Computed values

zinc-blende GaN [F-43m, #216], Cr substituting for Ga (CrGa), substitution level 1/27 by DD-r2SCANH => net spin magnetisation per cell 3 μB, maximum spin magnetic moment on a single atom 2.541 μB
Sc2IrPtIn4 [Amm2], neutral Ir-on-In antisite (12-fold site), 24-atom cell by PBEsol => density of states N(E) averaged over approximately EF ± 0.4 eV 0.480 states/eV per atom
Sc2AsSe [R-3m, #166] by PBEsol => c13 61.94 GPa, c33 140.7 GPa, c44 74.34 GPa, Hill-averaged Poisson ratio 0.238, longitudinal wave velocity of the polycrystalline aggregate 5.691 km/s, polycrystalline transverse sound velocity 3.337 km/s
Ta4W, (100) film, about 7 Å thick ({210} on the underlying cubic axes), with Mo for the outermost Ta by HSE06 => E_vac − EF 4.13 eV
BaCu4P2 [R-3m, #166] by PBEsol => lowest optical-branch frequency at the BZ center (negative for an imaginary mode) 78.25 cm⁻¹
In5N3P2 [R3m], neutral N vacancy (site 1 of 3), 30-atom cell, from the pure elements by r2SCAN+SOC (remark: doubtful: it includes the strain energy of another functional's geometry) => E_f 1.47 eV
Cu2BiSbS2F4 [Amm2] by vdW-DF-cx (remark: doubtful: it relaxed to a cell whose proportions differ from the given one's by over 8%) => electron band mass 0.42 m0
In2GaAs2Sb [P-3m1, #164], (10-10)-oriented surface, 6.8 Å thick film by v2-sregTM => E_vac − EF 4.25 eV
Mg4Pd5Cu [P4/mmm] by MACE-MPA-0 (machine-learned potential) (remark: doubtful: the cell is unstable against strain in DFT) => Voigt–Reuss–Hill shear modulus 35.45 GPa, VRH-averaged elastic modulus E 94.77 GPa, c11 116.5 GPa, c12 87.70 GPa, c13 86.05 GPa, c33 117.6 GPa
MgAl11N8As4 [Cm, #8], closely spaced impurity pair by r2SCAN => shortest Mg···Mg pair distance d_min 2.959 angstrom
MgLaPd2Ge2 [P-3m1, #164], (10-10)-oriented surface, 7.5 Å thick film by r2SCAN+SOC => surface energy 1.43 J/m2
AuBi2Te [R-3m, #166], (11-20)-oriented surface, 6.3 Å thick film by r2SCAN => E_vac − EF 4.45 eV
TiMo3S2Te6 [P3m1, #156], As substituting for Te (AsTe) (site 1 of 6), substitution level 1/24 by rVV10 => density of states N(E) averaged over approximately EF ± 0.4 eV 0.354 states/eV per atom
Mn3CoAl4 [P4/mmm, #123], Cd substituting for Al (CdAl) (12-fold site), substitution level 1/16 by r2SCAN+rVV10 => density of states N(E) averaged over approximately EF ± 0.4 eV 0.477 states/eV per atom, spin polarisation near the Fermi level -31.93 %, net spin magnetisation per cell 32.58 μB, maximum spin magnetic moment on a single atom 3.030 μB
IrAu2Zn5 [C2/m, #12], neutral B in an interstitial position (B_i), 32-site supercell by r2SCAN+SOC => density of states N(E) averaged over approximately EF ± 0.4 eV 0.264 states/eV per atom
Nb8Pd [I4/mmm, #139], neutral Nb vacancy (VNb) (14-fold site), Pd-rich limit, 27-atom supercell by PBEsol => E_f 3.16 eV